Calculated properties

Calculations on monoclinic HfTe<sub>2</sub>O<sub>6</sub> in P2<sub>1</sub>/c (temperature: 300) with Boltzmann equation in PET-MAD, on a structure that the potential relaxed and DFT didn't yield a direction-averaged lattice thermal conductivity at room temperature from the phonon BTE with a machine-learning interatomic potential of 1.16 W/(m K), a highest principal lattice thermal conductivity at room temperature from the Peierls–Boltzmann equation with a machine-learned force field of 1.39 W/(m K), a lowest directional lattice thermal conductivity at room temperature from the Boltzmann transport equation with a machine-learning interatomic potential of 0.78 W/(m K), a κ<sub>L</sub> anisotropy (max/min) at room temperature from the phonon BTE with an ML potential of 1.77, a direction-averaged LTC in the isotopically pure limit at room temperature (MLP-based phonon BTE) of 1.16 W/(m K) and a phonon ⟨Γ/ω⟩ at room temperature (MLIP, BTE) of 5.00 %.
Calculations on tetragonal ZnMgO<sub>2</sub> in P4/mmm (temperature: 300, grain: 20) with Boltzmann equation in PET-MAD, on a structure that the potential relaxed and DFT didn't yield a direction-averaged lattice thermal conductivity at room temperature from the phonon BTE with a machine-learning interatomic potential of 16.60 W/(m K), a highest principal lattice thermal conductivity at room temperature from the Peierls–Boltzmann equation with a machine-learned force field of 18.04 W/(m K), a lowest directional lattice thermal conductivity at room temperature from the Boltzmann transport equation with a machine-learning interatomic potential of 13.71 W/(m K), a κ<sub>L</sub> anisotropy (max/min) at room temperature from the phonon BTE with an ML potential of 1.32, a direction-averaged LTC in the isotopically pure limit at room temperature (MLP-based phonon BTE) of 17.02 W/(m K) and a phonon ⟨Γ/ω⟩ at room temperature (MLIP, BTE) of 2.57 %.
With Boltzmann equation in PET-MAD, on a structure that the potential relaxed and DFT didn't, we obtain for orthorhombic Sc<sub>2</sub>AgTlTe<sub>4</sub> in Cmcm (temperature: 300) a direction-averaged lattice thermal conductivity at room temperature from the phonon BTE with a machine-learning interatomic potential of 0.69 W/(m K), a highest principal lattice thermal conductivity at room temperature from the Peierls–Boltzmann equation with a machine-learned force field of 0.97 W/(m K), a lowest directional lattice thermal conductivity at room temperature from the Boltzmann transport equation with a machine-learning interatomic potential of 0.51 W/(m K), a κ<sub>L</sub> anisotropy (max/min) at room temperature from the phonon BTE with an ML potential of 1.91, a direction-averaged LTC in the isotopically pure limit at room temperature (MLP-based phonon BTE) of 0.69 W/(m K) and a phonon ⟨Γ/ω⟩ at room temperature (MLIP, BTE) of 4.61 %.
With Boltzmann equation in PET-MAD, on a structure that the potential relaxed and DFT didn't, we obtain for monoclinic Ga<sub>4</sub>NaK<sub>3</sub>O<sub>8</sub> in P2<sub>1</sub>/c (temperature: 300) a direction-averaged lattice thermal conductivity at room temperature from the phonon BTE with a machine-learning interatomic potential of 1.68 W/(m K), a direction-averaged LTC in the isotopically pure limit at room temperature (MLP-based phonon BTE) of 1.68 W/(m K), a phonon ⟨Γ/ω⟩ at room temperature (MLIP, BTE) of 3.92 %, a fraction of the scattering of heat-carrying phonons arising from four-phonon (4ph) processes at room temperature in a Boltzmann transport calculation with a machine learning interatomic potential (MLIP) of 12.0 % and a mean free path above which phonons carry half of the heat at room temperature (Boltzmann transport, machine-learned potential) of 15.2 nm.
With Boltzmann equation in PET-MAD, on a structure that the potential relaxed and DFT didn't, we obtain for orthorhombic PtZnMgO<sub>4</sub> in Imma (temperature: 300) a direction-averaged lattice thermal conductivity at room temperature from the phonon BTE with a machine-learning interatomic potential of 27.34 W/(m K), a highest principal lattice thermal conductivity at room temperature from the Peierls–Boltzmann equation with a machine-learned force field of 37.11 W/(m K), a lowest directional lattice thermal conductivity at room temperature from the Boltzmann transport equation with a machine-learning interatomic potential of 20.98 W/(m K), a κ<sub>L</sub> anisotropy (max/min) at room temperature from the phonon BTE with an ML potential of 1.77, a direction-averaged LTC in the isotopically pure limit at room temperature (MLP-based phonon BTE) of 27.99 W/(m K) and a phonon ⟨Γ/ω⟩ at room temperature (MLIP, BTE) of 1.00 %.
Calculations on trigonal ZnMgSrTeO<sub>6</sub> in P-3 (temperature: 300) with Boltzmann equation in PET-MAD, on a structure that the potential relaxed and DFT didn't yield a direction-averaged lattice thermal conductivity at room temperature from the phonon BTE with a machine-learning interatomic potential of 3.15 W/(m K), a highest principal lattice thermal conductivity at room temperature from the Peierls–Boltzmann equation with a machine-learned force field of 3.68 W/(m K), a lowest directional lattice thermal conductivity at room temperature from the Boltzmann transport equation with a machine-learning interatomic potential of 2.10 W/(m K), a κ<sub>L</sub> anisotropy (max/min) at room temperature from the phonon BTE with an ML potential of 1.75, a direction-averaged LTC in the isotopically pure limit at room temperature (MLP-based phonon BTE) of 3.19 W/(m K) and a phonon ⟨Γ/ω⟩ at room temperature (MLIP, BTE) of 2.96 %.
With Boltzmann equation in PET-MAD, on a structure that the potential relaxed and DFT didn't, we obtain for orthorhombic Sc<sub>2</sub>O<sub>3</sub> in Pbcn (temperature: 300) a direction-averaged lattice thermal conductivity at room temperature from the phonon BTE with a machine-learning interatomic potential of 9.58 W/(m K), a highest principal lattice thermal conductivity at room temperature from the Peierls–Boltzmann equation with a machine-learned force field of 10.25 W/(m K), a lowest directional lattice thermal conductivity at room temperature from the Boltzmann transport equation with a machine-learning interatomic potential of 8.45 W/(m K), a κ<sub>L</sub> anisotropy (max/min) at room temperature from the phonon BTE with an ML potential of 1.21, a direction-averaged LTC in the isotopically pure limit at room temperature (MLP-based phonon BTE) of 9.58 W/(m K) and a phonon ⟨Γ/ω⟩ at room temperature (MLIP, BTE) of 1.80 %. In experiments on Sc2O3 (Ia-3), the thermal conductivity is 16.5 W/(m K) (single crystal).
With Boltzmann equation in PET-MAD, on a structure that the potential relaxed and DFT didn't, we obtain for Cs8Pb7SnO12 in R3 (temperature: 300) a direction-averaged lattice thermal conductivity at room temperature from the phonon BTE with a machine-learning interatomic potential of 0.81 W/(m K), a highest principal lattice thermal conductivity at room temperature from the Peierls–Boltzmann equation with a machine-learned force field of 0.82 W/(m K), a lowest directional lattice thermal conductivity at room temperature from the Boltzmann transport equation with a machine-learning interatomic potential of 0.81 W/(m K), a κ<sub>L</sub> anisotropy (max/min) at room temperature from the phonon BTE with an ML potential of 1.01, a direction-averaged LTC in the isotopically pure limit at room temperature (MLP-based phonon BTE) of 0.81 W/(m K) and a phonon ⟨Γ/ω⟩ at room temperature (MLIP, BTE) of 6.33 %.
Calculations on Be6SiS8 in P-42m (temperature: 300) with Boltzmann equation in PET-MAD, on a structure that the potential relaxed and DFT didn't yield a direction-averaged lattice thermal conductivity at room temperature from the phonon BTE with a machine-learning interatomic potential of 54.55 W/(m K), a highest principal lattice thermal conductivity at room temperature from the Peierls–Boltzmann equation with a machine-learned force field of 56.70 W/(m K), a lowest directional lattice thermal conductivity at room temperature from the Boltzmann transport equation with a machine-learning interatomic potential of 53.47 W/(m K), a κ<sub>L</sub> anisotropy (max/min) at room temperature from the phonon BTE with an ML potential of 1.06, a direction-averaged LTC in the isotopically pure limit at room temperature (MLP-based phonon BTE) of 57.02 W/(m K) and a phonon ⟨Γ/ω⟩ at room temperature (MLIP, BTE) of 0.36 %.
With Boltzmann equation in PET-MAD, on a structure that the potential relaxed and DFT didn't, we obtain for monoclinic TiPt<sub>2</sub>O<sub>6</sub> in C2/m (temperature: 300) a direction-averaged lattice thermal conductivity at room temperature from the phonon BTE with a machine-learning interatomic potential of 28.83 W/(m K), a highest principal lattice thermal conductivity at room temperature from the Peierls–Boltzmann equation with a machine-learned force field of 53.32 W/(m K), a lowest directional lattice thermal conductivity at room temperature from the Boltzmann transport equation with a machine-learning interatomic potential of 14.01 W/(m K), a κ<sub>L</sub> anisotropy (max/min) at room temperature from the phonon BTE with an ML potential of 3.80, a direction-averaged LTC in the isotopically pure limit at room temperature (MLP-based phonon BTE) of 29.04 W/(m K) and a phonon ⟨Γ/ω⟩ at room temperature (MLIP, BTE) of 1.77 %.
With Boltzmann equation in PET-MAD, on a structure that the potential relaxed and DFT didn't, we obtain for orthorhombic InBa<sub>11</sub>Sb<sub>9</sub> in Iba2 (temperature: 300) a direction-averaged lattice thermal conductivity at room temperature from the phonon BTE with a machine-learning interatomic potential of 0.43 W/(m K), a highest principal lattice thermal conductivity at room temperature from the Peierls–Boltzmann equation with a machine-learned force field of 0.47 W/(m K), a lowest directional lattice thermal conductivity at room temperature from the Boltzmann transport equation with a machine-learning interatomic potential of 0.39 W/(m K), a κ<sub>L</sub> anisotropy (max/min) at room temperature from the phonon BTE with an ML potential of 1.19, a direction-averaged LTC in the isotopically pure limit at room temperature (MLP-based phonon BTE) of 0.43 W/(m K) and a phonon ⟨Γ/ω⟩ at room temperature (MLIP, BTE) of 2.95 %.
With Boltzmann equation in PET-MAD, on a structure that the potential relaxed and DFT didn't, we obtain for monoclinic In<sub>2</sub>AgCsTe<sub>4</sub> in C2/c (temperature: 300) a direction-averaged lattice thermal conductivity at room temperature from the phonon BTE with a machine-learning interatomic potential of 0.33 W/(m K), a highest principal lattice thermal conductivity at room temperature from the Peierls–Boltzmann equation with a machine-learned force field of 0.41 W/(m K), a lowest directional lattice thermal conductivity at room temperature from the Boltzmann transport equation with a machine-learning interatomic potential of 0.22 W/(m K), a κ<sub>L</sub> anisotropy (max/min) at room temperature from the phonon BTE with an ML potential of 1.82, a direction-averaged LTC in the isotopically pure limit at room temperature (MLP-based phonon BTE) of 0.33 W/(m K) and a phonon ⟨Γ/ω⟩ at room temperature (MLIP, BTE) of 4.60 %.